PET-MAD-S 1.6 (machine-learned potential) run on B2 RuAl, (110) face, 4.2 Å film finished: surface formation energy = 2.50 J/m2
optB88-vdW run on Ni₃Cd₂Sn₂ (space group #12), (001) face, 14.7 Å film (remark: doubtful: it includes the strain energy of another functional's geometry) finished: surface formation energy = 1.08 J/m2
PET-OMat-S (machine-learned potential) run on TiTaSi₄ (space group #51), (100) face, 7.1 Å film finished: surface formation energy = 1.53 J/m2
DFT (PBEsol) run on TiGeSb (space group #129), (100) face, 9.2 Å film finished: surface formation energy = 1.48 J/m2
DFT (PBEsol) run on NiAs-type SnCu, (10-10) face, 10.7 Å film finished: surface formation energy = 0.97 J/m2
PET-MAD-S 1.6 (machine-learned potential) run on GaAlN₂ (space group #156), (11-20) face, 9.5 Å film finished: surface formation energy = 2.18 J/m2
PET-OMat-S (machine-learned potential) run on K₄HgP₂ (space group #166), (11-20) face, 11.2 Å film finished: surface formation energy = 0.25 J/m2
DFT-LDA run on alpha-Ga₂O₃, (0001) face, 13.4 Å film (remark: doubtful: it includes the strain energy of another functional's geometry) finished: surface formation energy = 1.26 J/m2
SevenNet-l3i5 (machine-learned potential) run on Fe₄Co (space group #166), (0001) face, 4.1 Å film (remark: doubtful) finished: surface formation energy = 2.12 J/m2
rigid-ion Morse (force field) run on α-Li₂O, (110) face, 11.5 Å film finished: surface formation energy = 0.93 J/m2
DFT (PBE) run on TaSiAs (space group #129), (100) face, 8.8 Å film finished: surface formation energy = 1.87 J/m2
MACE-MPA-0 (machine-learned potential) run on LaSbTe (space group #129), (100) face, 11.1 Å film finished: surface formation energy = 0.76 J/m2
SCAN run on PbCdS2 (space group R-3m), (10-10) surface, 5.8 Å film (remark: doubtful: it includes the strain energy of another functional's geometry) finished: surface formation energy = 0.54 J/m2
DFT (PBEsol) run on TaNbP₂ (space group #44), (100) face, 8.3 Å film finished: surface formation energy = 3.05 J/m2
DFT-LDA run on LiIr (space group #187), (11-20) face, 7.9 Å film finished: surface formation energy = 2.64 J/m2
SevenNet-0 (machine-learned potential) run on β-FeB, (001) face, 8.0 Å film finished: surface formation energy = 2.39 J/m2
DFT-LDA run on Mg4ZnO5 (space group Immm), (001) surface, 22.1 Å film finished: surface formation energy = 2.54 J/m2
PET-OMat-S (machine-learned potential) run on B19 MoIr (space group Pmma), (110) surface, 5.9 Å film finished: surface formation energy = 2.97 J/m2
EAM (force field) run on CoNi₃ (space group #194), (0001) face, 8.0 Å film finished: surface formation energy = 2.36 J/m2
DFT-LDA run on Pb₂SSe (space group #123), (110) face, 9.0 Å film (remark: doubtful: it includes the strain energy of another functional's geometry) finished: surface formation energy = 0.40 J/m2
PET-OMat-S (machine-learned potential) run on TaWMo₂Si₈ (space group #35), (010) face, 7.9 Å film finished: surface formation energy = 2.10 J/m2
AM05 run on Ni₃Al₄ (space group #12), (001) face, 4.5 Å film (remark: doubtful: it includes the strain energy of another functional's geometry) finished: surface formation energy = 1.79 J/m2
DFT (PBE) run on rocksalt SrTe (space group #225), (110) face, 9.4 Å film (remark: doubtful: it includes the strain energy of another functional's geometry) finished: surface formation energy = 0.55 J/m2
rSCAN run on t-Te, (10-11) face, 18.9 Å film (remark: doubtful: it includes the strain energy of another functional's geometry) finished: surface formation energy = 0.31 J/m2
PW91 run on beta-Si3N4 (space group P63/m), (0001) surface, 7.3 Å film (remark: doubtful: it includes the strain energy of another functional's geometry) finished: surface formation energy = 2.74 J/m2 [observed: Si3N4 (phase not stated): mean surface energy 1.8 J/m² (clean powder)]
EAM (force field) run on AgCu2Al3 (space group P2/m), (110) surface, 4.8 Å film finished: surface formation energy = 1.28 J/m2
non-SCC DFTB+LJ (tight binding) run on w-BN, (11-20) face, 7.6 Å film finished: surface formation energy = 1.46 J/m2
DFT (r2SCAN) run on Heusler MnNi2Sb (space group Fm-3m), (110) surface, 4.2 Å film (remark: doubtful: it includes the strain energy of another functional's geometry) finished: surface formation energy = 0.99 J/m2
BLYP run on vacancy-ordered double perovskite Cs₂PtBr₆, (110) face, 15.0 Å film (remark: doubtful: it includes the strain energy of another functional's geometry) finished: surface formation energy = 0.04 J/m2
DFT (r2SCAN) run on Co₃Pd (space group #44), (100) face, 5.1 Å film (remark: doubtful: it includes the strain energy of another functional's geometry) finished: surface formation energy = 2.06 J/m2
MACE-MPA-0 (machine-learned potential) run on CoFe (space group P-6m2), (11-20) surface, 6.2 Å film finished: surface formation energy = 2.33 J/m2
DFT (PBE) run on CuAl₃ (space group #12), (010) face, 4.2 Å film (remark: doubtful: it includes the strain energy of another functional's geometry) finished: surface formation energy = 1.07 J/m2